{"formula": "transition state 2 for aqueous-phase rupture of the Si–N bond by H₂O with H₂SO₄ assistance in a Si(NHSiH₃)₂(OH)-NHSiH₃ cluster representing silicon nitride", "case": "3 further explicit waters, etchant at 1 mol/L, its parts already together, associative path; at this point: H transfer", "xc": "ωB97M-V/SMD//B3LYP-D4", "Wiberg bond index (WBI) for the Si-N bond to the departing group": 0.44, "q_IAO(central Si) [e]": 1.75, "IAO-derived partial atomic charge on the N being displaced [e]": -0.93}
{"formula": "cubic Si", "sg": "Fd3̄m, no. 227", "case": "As solute atom at an Si lattice site, coherent TB on (111),, +1 charge state, referenced to the corresponding site in the bulk", "xc": "HSE06 on r2SCAN geometries (VASP)", "remark": "not checked against measurements", "E_site at d = 1.2 Å from the fault center (hexagonal layer) [eV]": -0.013, "E_seg (cubic stacking, 2.0 Å from the fault midplane) [eV]": 0.013}
{"formula": "amorphous InGaZnO₄ (a-InGaZnO₄)", "case": "O atom (bonded to 2 In and 1 Ga; 2.96 Å from the defect) at an O vacancy (charge 0; the missing O was bonded to 2 Ga and 1 Zn; nearest metals Ga at 1.4 Å, Ga at 1.5 Å, Zn at 2.8 Å, In at 2.9 Å and In at 3.4 Å)", "xc": "LAK on r2SCAN geometries", "remark": "such values missed their lab check; a learned potential made the glass; includes a lasting rearrangement of the glass", "C_Q(¹⁷O) [MHz]": 5.02}
{"formula": "4H-SiC", "case": "Li_C, polytype 4H, site C(k), defect charge -1, Li relaxed off-site (akin to interstitial + adjacent vacancy), defect density 1e20 cm^-3, scattering by free carriers excluded, direction-averaged", "xc": "r2SCAN + T-matrix and Boltzmann transport", "remark": "this method missed its lab check on dopants that give free carriers; the defect's scattering is probably a little low", "phonon heat conductivity at a temperature of 200 K [W/m-K]": 353, "phonon heat conductivity at a temperature of 400 K [W/m-K]": 143, "phonon heat conductivity at a temperature of 600 K [W/m-K]": 95.7}
{"formula": "dissociation of adsorbed SiHF into adsorbed SiH and F on the Si-terminated (111) surface of C54-phase TiSi₂ with 17.6 preadsorbed Si atoms per nm²", "case": "surface cell area 1.36 nm²", "xc": "RPBE//rev-vdW-DF2", "remark": "the surface itself rearranges; the layer rearranges into a lower form than its reference; the layer has a lower arrangement that the search missed; the search may have missed a lower arrangement of the layer", "activation energy (E_a) relative to the adsorbed reactant state [eV]": 1.47}
{"formula": "α-cristobalite SiO₂(101) with a single-silanol density of 4.9 nm⁻²", "case": "gain peak (mostly the scissor of CH2 bonded to C and Si) in the infrared difference spectrum (after less before, reacting groups only, field normal to the surface, 20 cm-1 line width) of the step O-H* + Si(nPr)(OMe)3 → O-Si(nPr)(OMe)2* + MeOH, cell area 1.6 nm²", "xc": "r2SCAN+rVV10", "remark": "such values missed their lab check in r2SCAN+rVV10; the product may have lower forms", "vibrational frequency in the harmonic approximation [cm⁻¹]": 1432}
{"formula": "gas-phase dissociative ionization e⁻ + Cu(acac)(OH2) → Cu(OH2) + acac⁺ (rearranged) + 2 e⁻", "case": "acac: acetylacetonato", "xc": "B2GP-PLYP-D3(BJ)//ωB97X-D3(BJ)", "remark": "not checked against measurements", "0 K thermochemical limit for the reaction [eV]": 12.37}
{"formula": "a-Si₃N₄ surface bearing 4.3 NH₂ groups and 4.3 NH groups per nm²", "case": "reaction NH2* + ethanedithiol → C2H5S2* + NH3 (ethanedithiol = 1,2-ethanedithiol), supercell area 1.16 nm², p_gas = 10 Pa", "xc": "transition-state theory on optB88-vdW//r2SCAN+rVV10", "remark": "r2SCAN+rVV10 missed its lab check on sticking probabilities; a higher saddle may lie on the way; its edge-sharing tetrahedra may be unusually reactive; one patch of a glass that a learned potential made; the saddle covers only part of the step; the slab has a lower form", "activation energy for reaction out of the adsorbed state from the Arrhenius equation at 250 °C [eV]": 0.96, "log10(k/s⁻¹) from the adsorbed state at 250 °C": 1.8, "common logarithm of the rate coefficient for the reverse process (per second) at 250 °C": 12.2, "log10 of the reactive sticking probability at 250 °C": -7.2}